{"formula": "C2H4* on Rh(100)", "case": "periodic surface cell of 1.16 square nanometres", "xc": "RPBE//rev-vdW-DF2", "integral adsorption energy per adsorbate at 0.9 nm⁻² (negative if bound) [eV]": -0.66, "integral adsorption energy per adsorbate at 1.7 nm⁻² (negative if bound) [eV]": -0.63, "integral adsorption energy per adsorbate at 2.6 nm⁻² (negative if bound) [eV]": -0.61, "integral adsorption energy per adsorbate at 3.4 nm⁻² (negative if bound) [eV]": -0.59, "integral adsorption energy per adsorbate at 4.3 nm⁻² (negative if bound) [eV]": -0.53, "integral adsorption energy per adsorbate at 5.2 nm⁻² (negative if bound) [eV]": -0.39}
{"formula": "an adlayer of N(CH3)3 on Al/Cu-terminated θ-CuAl2(101)", "case": "1.41 nm² cell", "xc": "rev-vdW-DF2", "remark": "not checked against measurements", "integral adsorption energy per adsorbate at 0.7 nm⁻² (negative if bound) [eV]": -1.04, "integral adsorption energy per adsorbate at 1.4 nm⁻² (negative if bound) [eV]": -0.95, "integral adsorption energy per adsorbate at 2.1 nm⁻² (negative if bound) [eV]": -0.84, "integral adsorption energy per adsorbate at 2.8 nm⁻² (negative if bound) [eV]": -0.78}